We ran r2SCAN+rVV10 on a surface Cu atom (bonded to H and 9 Cu, and to Si of the adsorbate; 0.1 Å above the adsorbate-free surface's top heavy atom; one of 2 alike) beside intact adsorbed SiH2(NHtBu)2 on adsorbate-free Cu(111) (0.67 nm⁻² coverage) and found that its Cu–H bond length is 1.63 Å, its min. Cu-Cu bond distance is 2.51 Å, its maximum Cu–Cu bond length is 2.62 Å and its length of the Cu-Si bond to the adsorbed species is 2.35 Å.
When the gas-phase dissociation Co(MeCp)(chd) → Co(MeCp) + chd (chd: 1,3-cyclohexadiene) is calculated with PBE0-D3(BJ)//ωB97X-D3(BJ) (remark: not checked against measurements), the bond dissociation energy at 0 K is 2.51 eV.
We ran CCSD(T)//ωB97X-D3(BJ) on the gas-phase ion-pair formation e⁻ + ZrCl4(NCMe) → ZrCl4⁻ + MeCN⁺ + e⁻ (NCMe: acetonitrile) (remark: not checked against measurements) and found that its thermodynamic energy threshold E_thr at 0 K is 11.29 eV.
When an N atom (in C6H17HfN3; bonded to 2 C and Hf) of the adsorbed product of the step O-Hf(NMe2)3* + O → O-Hf(NMe2)2(NMeCH2)* + OH (earlier: Hf(NMe2)4 binds at O-H and loses NMe2 as HNMe2) on hydroxylated m-HfO₂(1̄11) with terminal and bridging OH coverages of 2.3 and 2.3 nm⁻² (0.76 nm⁻² coverage) is calculated with r2SCAN on r2SCAN+rVV10 geometries (remark: the product may have lower forms), the Q_Bader of N (ground state) is -1.30 e, the Bader charge of N with the core hole (hole charge included) is -1.20 e and the number of electrons gained by the adsorbate on core-hole formation from Bader analysis, which overestimates the charge transfer is 0.20.
When the etch step (*N)ZrF3 + HF(g) → *NH + ZrF4(g) (HF breaking the last Zr-N back bond; once the site has reacted with 2 HF; Zr in place of the reacting Si atom; the site also has a dative bond to *NH2) on (0001) face of beta-Si₃N₄ carrying 6.0 NH₂ and 6.0 NH groups per square nanometer (lateral cell size: 1.50 nm²) is calculated with transition-state theory on RPBE//r2SCAN+rVV10 (remark: r2SCAN+rVV10 missed its lab check on barriers), the log10 of the elementary-step rate constant in s⁻¹ from the adsorbed state at T = 25 °C is -6.2, the log10 of the elementary-step rate constant in s⁻¹ from the adsorbed state at T = 250 °C is 1.9 and the log10 of the elementary-step rate constant in s⁻¹ from the adsorbed state at T = 600 °C is 6.2.
When the band of the O-H stretch of hydrogen-bonded OH bonded to Si (2 modes per cell) at the reacting site before the step Hf-O-H* + SiH(NMe2)3 → Hf-O-SiH(NMe2)2* + HNMe2 (earlier: HfCl4 binds at O-H and loses Cl as HCl, then H2O replaces the grafted group's Cl with OH, releasing HCl (three times)) on α-cristobalite SiO2(101) with 4.9 single silanols per nm² (1.6 nm² cell) is calculated with DFT-PBEsol, the mean bond distance of the stretching bonds is 1.004 Å.
We ran DFT (r2SCAN) on a Zn atom (bonded to 4 O; 3.24 Å from the defect) at interstitial H (charge -1; as H on metal; nearest metals Zn at 1.7 Å, Ga at 2.0 Å, Zn at 2.0 Å, Ga at 3.1 Å and Zn at 3.2 Å) in a-InGaZnO (In:Ga:Zn = 2:1:2) (remark: not checked against measurements; a learned potential made the glass; usually not the lowest form at this charge; without the cell's charged background, about 0.2 eV higher per unit of positive charge; with the core hole its sign may differ) and found that its ΔEB(Zn 1s, initial state) with respect to the pristine-film Zn average is 0.29 eV and its initial-state Zn 1s core-level shift (CLS) from the same atom's binding energy in the pristine structure is 0.16 eV.
When a surface O atom (bonded to 3 Ti, and to Si of the adsorbate; 0.2 Å above the adsorbate-free surface's top heavy atom) beside the adsorbed product of the step O-H* + Si2Cl6 → O-Si(SiCl3)Cl2* + HCl (SiCl3 = trichlorosilyl) on TiN(111), with a full layer of O in the places of the next N, and H on one O in three (coverage 1.08 per nm²) is calculated with r2SCAN+rVV10 (remark: an idealized termination; the product may have lower forms), the shortest O–Ti bond length is 2.19 Å, the longest O–Ti bond length is 2.24 Å and the length of the O-Si bond to the adsorbed species is 1.64 Å.
When an In atom (bonded to 4 O at 2.04 to 2.07 Å) in amorphous In-Zn oxide (In:Zn = 2:1) (defect-free, quenched sample 3) is calculated with HSE06 on r2SCAN geometries (remark: such values missed their lab check, which had only other elements; a learned potential made the glass), the ¹¹⁵In C_Q is 323 MHz.
When an O atom (bonded to 2 Zr at 1.94 to 1.96 Å with an angle of 164°; 2.5 Å from the defect's centre; 3.3 Å into the amorphous ZrO2 from the interface) at an O vacancy (charge +1; spin moment 1 μB; 5.7 Å into the amorphous ZrO2 from the interface) in a stack of amorphous ZrO₂/amorphous Al₂O₃ heterostructure is calculated with PBEsol ΔSCF on HSE06 geometries (remark: atoms' shifts narrowly missed their lab check; one small model of the interface; the mean of any spin-split line), the O 1s core-level shift relative to the same atom in the defect-free structure is 0.27 eV.
When F replacing C next to Ga replacing Si in 4H-SiC (4H polytype, charge +1, spin 1/2, on the hexagonal site of Si and the quasi-cubic site of C, about C1 symmetry, nucleus: C with 4 Si at 1.88 to 1.89 Å, 4.59 Å from the atom with the most spin) is calculated with hybrid DFT (HSE06) (remark: this charge is never the stable one), the ¹³C hyperfine tensor eigenvalue with the smallest absolute value is 14.6 MHz, the principal ¹³C hyperfine coupling constant of intermediate magnitude is 14.6 MHz, the ¹³C hyperfine tensor eigenvalue with the largest absolute value is 18.5 MHz and the core-polarization contribution to the ¹³C isotropic hyperfine coupling constant is -1.03 MHz.
When the etch step (*Ge)GeI3 + H(g) → *Ge• + GeHI3(g) (H• breaking the last Ge-Ge back bond) on H-Ge(111) surface with each top Ge atom singly terminated (lateral cell size: 1.25 nm²) is calculated with HSE06-D3(BJ)//r2SCAN+rVV10 with a ωB97M-V cluster correction (remark: not checked against measurements; other bonds change too), the ΣE(isolated products) − ΣE(isolated reactants) is -0.37 eV, the relative energy of the adsorbed product state (separated reactants = 0) is -1.06 eV and the E_des of the gaseous product is 0.69 eV.
When the reaction of CrO₂Cl₂ with HI to form CrO₂ClI and HCl in the gas phase is calculated with transition-state theory with Eckart tunneling on r2SCAN-D4//ωB97X-D3(BJ) (remark: the same calculation in ωB97M-V missed its lab check on rates), the common logarithm of the high-pressure limiting rate coefficient in cm³ molecule⁻¹ s⁻¹ at 100 °C is -22.4, the common logarithm of the high-pressure limiting rate coefficient in cm³ molecule⁻¹ s⁻¹ at 200 °C is -20.5, the common logarithm of the high-pressure limiting rate coefficient in cm³ molecule⁻¹ s⁻¹ at 300 °C is -19.1 and the common logarithm of the high-pressure limiting rate coefficient in cm³ molecule⁻¹ s⁻¹ at 400 °C is -18.2.
When an O atom (bonded to 1 Ga and 3 Zn; 3.22 Å from the defect) at an O vacancy with one H 2.9 Å away (charge -1; as H on metal; the missing O was bonded to 1 Ga and 3 Zn; the metals nearest to the vacant site are Zn at 1.7 Å, Ga at 1.7 Å, Zn at 1.7 Å, Zn at 2.6 Å and Zn at 2.9 Å) in a-InGaZnO (In:Ga:Zn = 1:3:6) is calculated with HSE06 on r2SCAN geometries (remark: such values missed their lab check; a learned potential made the glass; metals trap two of the electrons, and in HSE06 such forms are almost never as stable as charge +1), the ¹⁷O C_Q is 2.35 MHz.
We ran PBEsol on HSE06 geometries on Ru replacing Ga in zinc blende GaP (charge -1, spin 1, about C3v symmetry, nucleus: P with 4 Ga at 2.35 to 2.37 Å, 5.95 Å from the atom with the most spin, mean of 6 alike) (remark: the ground state is unsure; the isotropic part lacks core polarization; in a test radical the isotropic part was over 25% off the all-electron value) and found that its ³¹P isotropic hyperfine interaction a_iso is 45.2 MHz and its axial hyperfine parameter b of phosphorus-31 (with A∥ = a + 2b) is 3.96 MHz.
We ran DFT (r2SCAN) on a Mg-site vacancy in rock salt MgO (net magnetization 2 μB (q = 0), 1 μB (q = -1)) (remark: less sure for a partly filled level; from an extrapolated curve; such values missed their lab check) and found that its lattice relaxation energy in charge state 0, starting from the relaxed structure of charge state -1 is 0.49 eV and its electron–phonon coupling strength (Huang–Rhys factor) in charge state 0, from the geometry of charge state -1 is 6.0.